According to r2SCAN+rVV10, body-centered tetragonal In (101)/orthorhombic PbO (100) (remark: this method failed a lab check: work of separation) has a work of separation of 0.378 J/m².

At the DFT (r2SCAN) level, the Ho-Pt-Al compound Ho₄Pt₉Al₂₄ (space group #2) shows a shear modulus μ of 87 GPa and a Young modulus of 216 GPa.

According to DFT (r2SCAN), Zr₈Hf₃ScCsN₁₆ (space group #164) has a magnetic moment of 0.00 μ_B/atom.

According to r2SCAN+rVV10 with HSE06 band edges, Pmc21 ScAlN2(010) [wurtzite (10-10)] on Fd-3m C(100) has a VBM of ScAlN₂ relative to C of -1.29 eV and a CBM of ScAlN₂ relative to C of -2.38 eV.